Computed values

rutile magnesium fluoride, Si substituting for F by HSE06 → nearest-neighbor Si-F distance (charge state 0) 1.95 Å, silicon displacement from the lattice site in the 0 charge state 0.77 Å, nearest-neighbor Si-Mg distance (charge state -1) 2.33 Å, silicon displacement from the lattice site in the -1 charge state 0.68 Å, nearest-neighbor Si-Mg distance (charge state -2) 2.39 Å, silicon displacement from the lattice site in the -2 charge state 1.28 Å
α-aluminium fluoride, Si interstitial by DD-RSH-CAM (remark: this charge state isn't settled) → nearest-neighbor Si-F distance (charge state +4) 1.63 Å, nearest-neighbor Si-F distance (charge state +2) 2.12 Å, nearest-neighbor Si-F distance (charge state 0) 1.56 Å, nearest-neighbor Si-F distance (charge state -1) 1.61 Å, nearest-neighbor Si-F distance (charge state -2) 1.65 Å
calcium fluoride in No. 225, Si substituting for F by r²SCAN → nearest-neighbor Si-F distance (charge state +1) 1.85 Å, silicon displacement from the lattice site in the +1 charge state 1.86 Å, nearest-neighbor Si-F distance (charge state 0) 2.15 Å, silicon displacement from the lattice site in the 0 charge state 1.49 Å, nearest-neighbor Si-Ca distance (charge state -1) 2.56 Å, silicon displacement from the lattice site in the -1 charge state 0.75 Å